Calculated properties

crystal; space group; case; method; remark; result
Cu2O(100) with 5.6 bridging OH per nm² (a model of copper's native oxide), carrying the product of O-H* + Ru(PhEt)(Et-chd) → O-Ru(PhEt)(Et-chd·H)*; -; reaction Ru(PhEt)(Et-chd·H)* + H2 → Ru(Et-chd·H)(H2)* + PhEt, 1.43 nm² cell; HSE06-D3(BJ)//r²SCAN+rVV10; not checked against measurements; E(separated products) − E(separated reactants) 0.78 eV
Mo(110), with half a layer of O in threefold hollows (2×1); -; C atom (bonded to 3 H and C) of intact adsorbed EtCOOH, coverage 0.89 per nm²; r²SCAN+rVV10; -; "bonded C–H distance 1.09 Å; C-C bond distance 1.54 Å; vertical distance above the highest heavy atom of the adsorbate-free surface 2.8 Å"
zinc-blende InP; F-43m; As on In's site, in its lowest form at each charge; DFT-HSE06; -; "charge-state transition level (1+/2+) referenced to the VBM 0.62 eV; pressure dependence of the (+2/+1) level above E_V, d(E_T − E_V)/dP 13 meV/GPa; pressure dependence of the (+2/+1) level depth below E_C, d(E_C − E_T)/dP 76 meV/GPa"
gaseous CrO2H2; -; name: dihydridodioxochromium; ωB97M-V//ωB97X-D3(BJ); "not checked against measurements; unsure, as CCSD(T) disagrees; the double hybrid and the other functionals disagree"; "vertical ionization energy 12.09 eV; adiabatic ionisation energy to the rearranged cation 7.76 eV; vertical electron affinity 2.80 eV; adiabatic electron affinity EA_ad 3.39 eV; E(neutral) − E(anion) at the anion's equilibrium geometry 3.77 eV"
amorphous MoO3 surface bearing 4.1 OH groups per square nanometer, a model of the native oxide on Mo metal; -; "reaction Hf(NMe2)4 → Hf(NMe2)3* + NMe2* (Hf(NMe2)4 = tetrakis(dimethylamido)hafnium) at a full inhibitor layer of acetic acid (bound by AcOH + OH* → C2H3O2* + H2O; 4.1 per nm²), less one molecule per cell,, supercell area of 1.46 nm²"; rev-vdW-DF2//r²SCAN+rVV10; "not checked against measurements; a structure isn't fully relaxed; one patch of a glass that a learned potential made; other bonds change too; the reference layer relaxed to a lower form"; reaction energy from the separated reactants to the adsorbed products -1.71 eV
ZnTe; F-43m; interstitial Co; DFT-HSE06; "a lower state may be missing; a charge may not be stable; this method missed its lab check"; lowest stable charge state -1 e
one Zr atom on free-standing monolayer 1H-MoSe2 with two Se vacancies, one in each face and as close as they can be; -; at the transition state for passing through; r²SCAN+rVV10; -; sheet distortion energy (E_dist) 3.41 eV
gaseous AsI2; -; -; ωB97M-V//PBE0-D3(BJ); -; spin multiplicity of the lowest-energy spin state 2
amorphous In-Ga-Zn-O (In:Ga:Zn = 5:1:6); -; "O atom (bonded to 1 In and 3 Zn; 2.53 Å from the defect) (the lower in shift of 2 such) at interstitial H (charge -1; as H on metal; nearest metals In at 1.9 Å, Zn at 1.9 Å, Zn at 2.4 Å, In at 2.5 Å and Ga at 3.2 Å)"; DFT-r2SCAN; "not checked against measurements; a learned potential made the glass; usually not the lowest form at this charge; without the cell's charged background, about 0.2 eV higher per unit of positive charge; with the core hole its sign may differ"; "initial-state oxygen 1s core-electron binding energy minus its mean value in the film without defects -0.74 eV; O 1s BE shift (initial state only, same atom, defective minus pristine) -0.07 eV"
amorphous InGaZnO4 (cooled at 3 K/ps); -; O atom (bonded to 2 In and 1 Ga at 1.87 to 2.19 Å), defect-free, quenched sample 5; r²SCAN with semicore states; "such values missed their lab check; a learned potential made the glass"; NQCC C_Q for ¹⁷O 5.69 MHz
gas-phase reaction Sr(dmap)2 → Sr(dmap) + dmap; -; dmap: 1-dimethylamino-2-propoxo; a collision-limit estimate on ωB97M-V//PBE0-D3(BJ); not checked against measurements; "upper limit of log10 k∞ (k∞ in s⁻¹) at 200 °C -27.5; upper limit of log10 k∞ (k∞ in s⁻¹) at 300 °C -18.9; upper limit of log10 k∞ (k∞ in s⁻¹) at 400 °C -12.9"
TaCl5(a) + H(a) → TaCl4(a) + HCl(a) on TaSi2(10-12) (Si-terminated); -; -; optB88-vdW//rev-vdW-DF2; this method puts whole depositions too far uphill; reaction energy relative to isolated adsorbed species, without coadsorbate interactions 1.04 eV